formula	symmetry	system	theory	remark	result
amorphous In-Ga oxide (In:Ga = 2:1)	-	In atom (bonded to 5 O; 2.02 Å from the defect) at an O vacancy (charge +2; the missing O was bonded to 2 In and 1 Ga; nearest metals Ga at 2.0 Å, In at 2.0 Å, In at 2.5 Å, In at 3.4 Å and In at 3.4 Å)	LAK on r2SCAN geometries	such values missed their lab check, which had only other elements; a learned potential made the glass	quadrupole coupling C_Q of ¹¹⁵In -61 MHz
F interstitial in amorphous In-Ga-Zn-O (In:Ga:Zn = 3:1:1)	-	mean over 5 sites with 3 In around the defect's anion	HSE	a learned potential made the glass; not checked against measurements; a lower hop is often missed; one hop doesn't show how mobile it is	lowest single-hop barrier (charge -1, F moves to another place) 0.84 eV
rupture of the Si–Si bond in Si(SiH₃)₂F-SiH₃ (a cluster representing silicon) by hydrolysis in aqueous medium with H₃PO₄ as promoter	-	associative attack at 1 molar etchant, with 3 more water molecules included explicitly	LC-ωPBE-D3(BJ)/SMD//B3LYP-D4	this method missed its lab check	Gibbs energy of the product complex relative to the separated reactants (25 °C) -53.5 kJ/mol
HfSiO4	I41/amd	N on O's site, net spin 0 μB at charge +1 and 1 μB at charge 0	HSE	one charge is never the lowest (negative U); the same atoms are lower as another defect; the spin is unsure; a lower electronic state was found; such energies were too low in their lab check	vertical emission energy if radiative (electron capture at charge +1) 0.93 eV; vertical photoionization energy (hole release from charge +1) 6.31 eV